{"formula": "YSc3Al2N6", "sg": "C2/m", "xc": "RS-DDH", "calculated widest gap near the Fermi level [eV]": 1.289, "calculated gap between filled and empty levels [eV]": 1.289}
{"formula": "Si9 Sn1", "sg": "Cm", "case": "indium on the silicon site (site 4 of 5), 1/45 substitution", "xc": "r²SCAN", "calculated widest gap near the Fermi level [eV]": 0.321, "calculated gap between filled and empty levels [eV]": 0.000}
{"formula": "Cu1 In3 Pd12", "sg": "P4/mmm", "xc": "GGA-PBEsol", "density of states within about 0.4 eV of the Fermi level [states/eV per atom]": 0.800}
{"formula": "Bi1 Sb1 U1", "sg": "P4/nmm", "xc": "GGA-PBEsol", "density of states within about 0.4 eV of the Fermi level [states/eV per atom]": 2.254, "largest spin moment on one atom [μB]": 1.977}